According to DFT-r2SCAN, TaMnGaC in P63mc has a Vzz(C) of 0.89 ×10²¹ V/m² and an EFG asymmetry parameter η at the C site of 0.00.
At the r²SCAN+U level, orthorhombic RaNiCm2O5 in Immm shows a Vzz(Ra) of -27.3 ×10²¹ V/m², an EFG asymmetry parameter η at the Ra site of 0.82, a Vzz(Ni) of -11.4 ×10²¹ V/m², an EFG asymmetry parameter η at the Ni site of 0.05, a modulus of the nickel nuclear quadrupole coupling e²Qq/h of 44.8 MHz and a highest ν_NQR(Ni) of 22.4 MHz.
According to r²SCAN+U, monoclinic MoSbO5 in P2_1/c has a Vzz(Mo) of -17.4 ×10²¹ V/m², an EFG asymmetry parameter η at the Mo site of 0.80, a modulus of the molybdenum nuclear quadrupole coupling e²Qq/h of 9.25 MHz, a highest ν_NQR(Mo) of 2.53 MHz, a Vzz(Sb) of -9.48 ×10²¹ V/m² and an EFG asymmetry parameter η at the Sb site of 0.28.
At the DFT-r2SCAN level, monoclinic PdFeLaSb2 in P2_1/m shows a Vzz(La) of -3.36 ×10²¹ V/m², an EFG asymmetry parameter η at the La site of 0.00, a modulus of the lanthanum nuclear quadrupole coupling e²Qq/h of 16.7 MHz, a highest ν_NQR(La) of 3.58 MHz, a Vzz(Fe) of -3.83 ×10²¹ V/m² and an EFG asymmetry parameter η at the Fe site of 0.89.
At the DFT-r2SCAN level, tetragonal Ag5SeF4 in I4/m shows a Vzz(Se) of -9.32 ×10²¹ V/m², an EFG asymmetry parameter η at the Se site of 0.00, a Vzz(F) of 3.10 ×10²¹ V/m² and an EFG asymmetry parameter η at the F site of 0.46.
At the DFT-r2SCAN level, monoclinic In2MgLa2 in C2/m shows a Vzz(Mg) of -0.91 ×10²¹ V/m², an EFG asymmetry parameter η at the Mg site of 0.97, a modulus of the magnesium nuclear quadrupole coupling e²Qq/h of 4.39 MHz and a highest ν_NQR(Mg) of 1.17 MHz.
At the DFT-r2SCAN level, rhombohedral BiGa3B4O12 in R32 shows a Vzz(Bi) of -12.9 ×10²¹ V/m², an EFG asymmetry parameter η at the Bi site of 0.00, a modulus of the bismuth nuclear quadrupole coupling e²Qq/h of 132 MHz, a highest ν_NQR(Bi) of 22.0 MHz, a Vzz(Ga) of -1.08 ×10²¹ V/m² and an EFG asymmetry parameter η at the Ga site of 0.76.
According to DFT-r2SCAN, rhombohedral Pd4Th3 in R-3 has a Vzz(Th) of 17.8 ×10²¹ V/m², an EFG asymmetry parameter η at the Th site of 0.41, a modulus of the thorium nuclear quadrupole coupling e²Qq/h of 1341 MHz and a highest ν_NQR(Th) of 390 MHz.
At the DFT-r2SCAN level, orthorhombic GaZnON in Pmc2_1 shows a Vzz(N) of -2.33 ×10²¹ V/m², an EFG asymmetry parameter η at the N site of 0.44, a modulus of the nitrogen nuclear quadrupole coupling e²Qq/h of 1.15 MHz and a highest ν_NQR(N) of 0.989 MHz.
At the DFT-r2SCAN level, triclinic K3Ge(OH)S3·H2O in P-1 shows a Vzz(Ge) of 5.38 ×10²¹ V/m², an EFG asymmetry parameter η at the Ge site of 0.28, a modulus of the germanium nuclear quadrupole coupling e²Qq/h of 25.5 MHz and a highest ν_NQR(Ge) of 4.22 MHz.
At the r²SCAN+U+rVV10 level, trigonal CrSrTlCl6 in P-31c shows a Vzz(Tl) of 0.46 ×10²¹ V/m², an EFG asymmetry parameter η at the Tl site of 0.00, a Vzz(Sr) of 4.56 ×10²¹ V/m², an EFG asymmetry parameter η at the Sr site of 0.00, a modulus of the strontium nuclear quadrupole coupling e²Qq/h of 33.6 MHz and a highest ν_NQR(Sr) of 5.60 MHz.
At the DFT-r2SCAN level, tetragonal SnTiAu2 in P4/mmm shows a Vzz(Ti) of -0.30 ×10²¹ V/m², an EFG asymmetry parameter η at the Ti site of 0.00, a modulus of the titanium nuclear quadrupole coupling e²Qq/h of 1.78 MHz, a highest ν_NQR(Ti) of 0.382 MHz, a Vzz(Sn) of 24.0 ×10²¹ V/m² and an EFG asymmetry parameter η at the Sn site of 0.00.
According to DFT-r2SCAN, rhombohedral Sn2Co3Se2 in R-3m has a Vzz(Co) of 2.28 ×10²¹ V/m², an EFG asymmetry parameter η at the Co site of 0.38, a modulus of the cobalt nuclear quadrupole coupling e²Qq/h of 23.2 MHz, a highest ν_NQR(Co) of 4.89 MHz, a Vzz(Se) of -7.16 ×10²¹ V/m² and an EFG asymmetry parameter η at the Se site of 0.00.
At the r²SCAN+rVV10 level, monoclinic NpCsSe2F in P2_1/m shows a Vzz(Cs) of -3.27 ×10²¹ V/m², an EFG asymmetry parameter η at the Cs site of 0.13, a modulus of the cesium nuclear quadrupole coupling e²Qq/h of 0.271 MHz, a highest ν_NQR(Cs) of 0.058 MHz, a Vzz(F) of 2.92 ×10²¹ V/m² and an EFG asymmetry parameter η at the F site of 0.09.
At the r²SCAN+rVV10 level, orthorhombic BiCdSr2Sb in Cmc2_1 shows a Vzz(Sb) of 17.7 ×10²¹ V/m², an EFG asymmetry parameter η at the Sb site of 0.79, a modulus of the antimony nuclear quadrupole coupling e²Qq/h of 232 MHz and a highest ν_NQR(Sb) of 63.5 MHz.
According to r²SCAN+rVV10, monoclinic GdPbLiSe3 in C2/m has a Vzz(Li) of -0.092 ×10²¹ V/m², an EFG asymmetry parameter η at the Li site of 0.46, a modulus of the lithium nuclear quadrupole coupling e²Qq/h of 0.089 MHz, a highest ν_NQR(Li) of 0.046 MHz, a Vzz(Pb) of 14.7 ×10²¹ V/m² and an EFG asymmetry parameter η at the Pb site of 0.09.
At the r²SCAN+U level, SrCrP2O7 in P21/c shows a Vzz(Sr) of -2.30 ×10²¹ V/m², an EFG asymmetry parameter η at the Sr site of 0.51, a modulus of the strontium nuclear quadrupole coupling e²Qq/h of 17.0 MHz, a highest ν_NQR(Sr) of 2.77 MHz, a Vzz(Cr) of -2.62 ×10²¹ V/m² and an EFG asymmetry parameter η at the Cr site of 0.33.
At the DFT-r2SCAN level, tetragonal Pt5GeAs in P4/mmm shows a Vzz(Ge) of 1.33 ×10²¹ V/m², an EFG asymmetry parameter η at the Ge site of 0.00, a modulus of the germanium nuclear quadrupole coupling e²Qq/h of 6.32 MHz, a highest ν_NQR(Ge) of 1.05 MHz, a Vzz(As) of 1.91 ×10²¹ V/m² and an EFG asymmetry parameter η at the As site of 0.00.
At the DFT-r2SCAN level, rhombohedral BiAgBa3O6 in R-3c shows a Vzz(Ag) of -7.59 ×10²¹ V/m², an EFG asymmetry parameter η at the Ag site of 0.00, a Vzz(Ba) of -9.28 ×10²¹ V/m², an EFG asymmetry parameter η at the Ba site of 0.35, a modulus of the barium nuclear quadrupole coupling e²Qq/h of 53.0 MHz and a highest ν_NQR(Ba) of 27.0 MHz.
At the DFT-r2SCAN level, rhombohedral FrIF2 in R-3m shows a Vzz(Fr) of 25.2 ×10²¹ V/m², an EFG asymmetry parameter η at the Fr site of 0.00, a Vzz(I) of 203 ×10²¹ V/m², an EFG asymmetry parameter η at the I site of 0.00, a modulus of the iodine nuclear quadrupole coupling e²Qq/h of 3385 MHz and a highest ν_NQR(I) of 1015 MHz.
According to DFT-r2SCAN, orthorhombic AlFeHf in Imma has a Vzz(Hf) of 4.15 ×10²¹ V/m², an EFG asymmetry parameter η at the Hf site of 0.61, a modulus of the hafnium nuclear quadrupole coupling e²Qq/h of 338 MHz, a highest ν_NQR(Hf) of 69.6 MHz, a Vzz(Fe) of -2.60 ×10²¹ V/m² and an EFG asymmetry parameter η at the Fe site of 0.17.
According to DFT-r2SCAN, tetragonal Sn2CuMgBa in I-4m2 has a Vzz(Sn) of -12.1 ×10²¹ V/m² and an EFG asymmetry parameter η at the Sn site of 0.95.
At the DFT-r2SCAN level, monoclinic Co2Ho3Ge4 in C2/m shows a Vzz(Co) of 4.74 ×10²¹ V/m², an EFG asymmetry parameter η at the Co site of 0.91, a modulus of the cobalt nuclear quadrupole coupling e²Qq/h of 48.2 MHz and a highest ν_NQR(Co) of 9.39 MHz.
At the r²SCAN+U level, CaVF6 in P-1 shows a Vzz(Ca) of -0.93 ×10²¹ V/m², an EFG asymmetry parameter η at the Ca site of 0.23, a modulus of the calcium nuclear quadrupole coupling e²Qq/h of 0.920 MHz, a highest ν_NQR(Ca) of 0.196 MHz, a Vzz(V) of 11.4 ×10²¹ V/m² and an EFG asymmetry parameter η at the V site of 0.09.
At the r²SCAN+rVV10 level, triclinic C20H32O2Si4 in P-1 shows a Vzz(O) of 9.06 ×10²¹ V/m², an EFG asymmetry parameter η at the O site of 0.11, a modulus of the oxygen nuclear quadrupole coupling e²Qq/h of 5.61 MHz and a highest ν_NQR(O) of 1.68 MHz.
According to r²SCAN+U, SrCaCuO2Cl2 in I4mm has a Vzz(Sr) of -0.60 ×10²¹ V/m², an EFG asymmetry parameter η at the Sr site of 0.00, a modulus of the strontium nuclear quadrupole coupling e²Qq/h of 4.45 MHz, a highest ν_NQR(Sr) of 0.742 MHz, a Vzz(Ca) of 0.76 ×10²¹ V/m² and an EFG asymmetry parameter η at the Ca site of 0.00.
According to DFT-r2SCAN, triclinic KEuS2O8 in P-1 has a Vzz(K) of -1.71 ×10²¹ V/m², an EFG asymmetry parameter η at the K site of 0.81, a modulus of the potassium nuclear quadrupole coupling e²Qq/h of 2.49 MHz and a highest ν_NQR(K) of 1.37 MHz.
At the DFT-r2SCAN level, tetragonal ordered ScIr2Ga0.5Al0.5 in P4/mmm shows a Vzz(Ga) of 0.14 ×10²¹ V/m², an EFG asymmetry parameter η at the Ga site of 0.00, a modulus of the gallium nuclear quadrupole coupling e²Qq/h of 0.567 MHz, a highest ν_NQR(Ga) of 0.283 MHz, a Vzz(Al) of -0.05 ×10²¹ V/m² and an EFG asymmetry parameter η at the Al site of 0.00.
At the DFT-r2SCAN level, orthorhombic NdLiGeO4 in Pbcn shows a Vzz(Li) of 0.27 ×10²¹ V/m², an EFG asymmetry parameter η at the Li site of 0.43, a modulus of the lithium nuclear quadrupole coupling e²Qq/h of 0.263 MHz, a highest ν_NQR(Li) of 0.135 MHz, a Vzz(Ge) of -6.37 ×10²¹ V/m² and an EFG asymmetry parameter η at the Ge site of 0.01.
At the r²SCAN+rVV10 level, rhombohedral CaK4Cl6 in R-3c shows a Vzz(Ca) of -0.058 ×10²¹ V/m², an EFG asymmetry parameter η at the Ca site of 0.00, a modulus of the calcium nuclear quadrupole coupling e²Qq/h of 0.057 MHz, a highest ν_NQR(Ca) of 0.012 MHz, a Vzz(Cl) of 1.33 ×10²¹ V/m² and an EFG asymmetry parameter η at the Cl site of 0.89.
At the r²SCAN+rVV10 level, monoclinic AgRb2ICl4 in C2/c shows a Vzz(Ag) of -17.4 ×10²¹ V/m², an EFG asymmetry parameter η at the Ag site of 0.08, a Vzz(I) of 191 ×10²¹ V/m², an EFG asymmetry parameter η at the I site of 0.02, a modulus of the iodine nuclear quadrupole coupling e²Qq/h of 3174 MHz and a highest ν_NQR(I) of 952 MHz.
According to DFT-r2SCAN, monoclinic Zn2Pt2Sc in P2_1/m has a Vzz(Sc) of 1.15 ×10²¹ V/m², an EFG asymmetry parameter η at the Sc site of 0.63, a modulus of the scandium nuclear quadrupole coupling e²Qq/h of 6.13 MHz and a highest ν_NQR(Sc) of 1.26 MHz.